Calculated properties

LiSbS2 (Pnma), at 3 GPa by GW (G0W0 from PBEsol) -> onset energy of strong light absorption (abs. coeff. 10/μm) 2.842 eV, optical reflectance for 589 nm light 26.39 %, real refractive index (589 nm) 3.113, extinction coefficient at 589 nm 0.000, real refractive index (193 nm) 1.558, extinction coefficient at 193 nm 1.946
TaAlCa₂O₆ (Fm3̄m, #225), lattice parameters set to Sr₂AlTaO₆ values by r2SCAN -> onset energy of strong light absorption (abs. coeff. 10/μm) 4.880 eV, optical reflectance for 589 nm light 12.69 %, real refractive index (589 nm) 2.106, extinction coefficient at 589 nm 0.000, real refractive index (193 nm) 2.005, extinction coefficient at 193 nm 0.830
HfAg₂SeO₆ (R3, #146) by PBEsol -> onset energy of strong light absorption (abs. coeff. 10/μm) 1.531 eV, optical reflectance for 589 nm light 20.66 %, real refractive index (589 nm) 2.234, extinction coefficient at 589 nm 0.897, real refractive index (193 nm) 2.162, extinction coefficient at 193 nm 0.859
AlGa₃Se₃S (P3m1, #156), at 4.5 GPa by rev-vdW-DF2 -> onset energy of strong light absorption (abs. coeff. 10/μm) 2.709 eV, optical reflectance for 589 nm light 29.96 %, real refractive index (589 nm) 3.418, extinction coefficient at 589 nm 0.055, real refractive index (193 nm) 2.005, extinction coefficient at 193 nm 2.505
β-silver gallate, biaxially strained by +1% in the (100) plane, cell otherwise fixed by HSE06 -> onset energy of strong light absorption (abs. coeff. 10/μm) 3.598 eV, optical reflectance for 589 nm light 15.72 %, real refractive index (589 nm) 2.289, extinction coefficient at 589 nm 0.213, real refractive index (193 nm) 1.982, extinction coefficient at 193 nm 0.561
LiBa4Bi3O12 (Im-3m), on the lattice of LiBa4Ta3O12 by GW (G0W0 from r²SCAN) -> onset energy of strong light absorption (abs. coeff. 10/μm) 3.951 eV, optical reflectance for 589 nm light 13.62 %, real refractive index (589 nm) 2.170, extinction coefficient at 589 nm 0.000, real refractive index (193 nm) 2.163, extinction coefficient at 193 nm 0.457
MgSrO₄ (C2, #5), +1.5% (100) biaxial strain by PBEsol -> onset energy of strong light absorption (abs. coeff. 10/μm) 3.459 eV, optical reflectance for 589 nm light 10.76 %, real refractive index (589 nm) 1.976, extinction coefficient at 589 nm 0.000, real refractive index (193 nm) 2.247, extinction coefficient at 193 nm 0.218
ZnPbMg₂Te₄ (Pm, #6), +1.5% strain applied along the [100] axis by HSE06 -> onset energy of strong light absorption (abs. coeff. 10/μm) 2.490 eV, optical reflectance for 589 nm light 27.89 %, real refractive index (589 nm) 3.238, extinction coefficient at 589 nm 0.032, real refractive index (193 nm) 1.672, extinction coefficient at 193 nm 2.142
B2PN (Amm2) by r²SCAN+rVV10 -> onset energy of strong light absorption (abs. coeff. 10/μm) 2.085 eV, optical reflectance for 589 nm light 30.29 %, real refractive index (589 nm) 3.372, extinction coefficient at 589 nm 0.484, real refractive index (193 nm) 2.184, extinction coefficient at 193 nm 0.608
RbAgSiCl6 (P312) by DD-r²SCANH -> onset energy of strong light absorption (abs. coeff. 10/μm) 8.231 eV, optical reflectance for 589 nm light 5.196 %, real refractive index (589 nm) 1.591, extinction coefficient at 589 nm 0.000, real refractive index (193 nm) 1.747, extinction coefficient at 193 nm 0.003
CsLi3Ta4Se12 (Im-3) by HSE06 -> onset energy of strong light absorption (abs. coeff. 10/μm) 0.256 eV, optical reflectance for 589 nm light 50.24 %, real refractive index (589 nm) 3.481, extinction coefficient at 589 nm 2.811, real refractive index (193 nm) 1.962, extinction coefficient at 193 nm 0.962
CuAg₃S₂ (I4₁/a, #88), -1.6% (001) biaxial strain by DD-r²SCANH -> onset energy of strong light absorption (abs. coeff. 10/μm) 2.541 eV, optical reflectance for 589 nm light 28.80 %, real refractive index (589 nm) 3.306, real refractive index (193 nm) 1.969, extinction coefficient at 193 nm 1.664
CrAgLiO₄ (I4̄, #82), +2.4% strain applied along the [001] axis by GW (G0W0 from HSE06) -> onset energy of strong light absorption (abs. coeff. 10/μm) 4.774 eV, optical reflectance for 589 nm light 10.89 %, real refractive index (589 nm) 1.985, extinction coefficient at 589 nm 0.000, real refractive index (193 nm) 1.972, extinction coefficient at 193 nm 0.447
AlGaIn₂N₄ (Amm2, #38) by PBEsol -> onset energy of strong light absorption (abs. coeff. 10/μm) 2.480 eV, optical reflectance for 589 nm light 21.38 %, real refractive index (589 nm) 2.660, extinction coefficient at 589 nm 0.372, real refractive index (193 nm) 2.294, extinction coefficient at 193 nm 1.554
CdI2-type silicon(IV) sulfide by mBEEF -> onset energy of strong light absorption (abs. coeff. 10/μm) 4.253 eV, optical reflectance for 589 nm light 21.34 %, real refractive index (589 nm) 2.717, extinction coefficient at 589 nm 0.000, real refractive index (193 nm) 3.479, extinction coefficient at 193 nm 1.572
Cd₂Zn₂SeTe₃ (Amm2, #38) by HSE06 -> onset energy of strong light absorption (abs. coeff. 10/μm) 2.953 eV, optical reflectance for 589 nm light 22.88 %, real refractive index (589 nm) 2.825, extinction coefficient at 589 nm 0.148, real refractive index (193 nm) 1.832, extinction coefficient at 193 nm 2.057